[vdW-DF2] B7N8Sc [Amm2]: average volume per atom = 10 Å3/atom
[DFT-HSE06] CrGaO3 [R3c]: largest local spin magnetic moment μ_spin = 2.934 μ_B
[PET-OMAD-S (machine-learned potential)] Nb7V [P2/m]: shear modulus (VRH average) = 22.02 GPa, E_Hill = 62.95 GPa
[HSEsol] BeS2Sn [P-6m2]: calculated minimum direct band gap = 1.927 eV
[DFT-PBE] CGe2Si2Sn [Cm], -1.2% biaxial strain in the (001) plane: E_strain = 2.808 meV per atom, avg. in-plane stress (+ = tension) = -1.786 GPa
[DFT (LDA)] MgCdHg3S5 [Imm2]: average volume per atom = 24 Å3/atom
[DFT-PBE] NiPdSi2 [Pmn21], on the lattice of PtPdSi2: density of states within about 0.2 eV of the Fermi energy = 0.297 states/eV per atom
[DFT-PBEsol] Cd2Hg3Se2Te3 [Imm2], -1.5% biaxial strain in the (001) plane: lattice parameter a = 4.441 angstrom, b = 4.442 angstrom, unit cell dimension c = 32.23 angstrom, mass density = 7.144 g/cm3, average nearest-neighbour interatomic distance = 2.718 angstrom, shortest Se–neighbor distance in the first coordination shell = 2.657 angstrom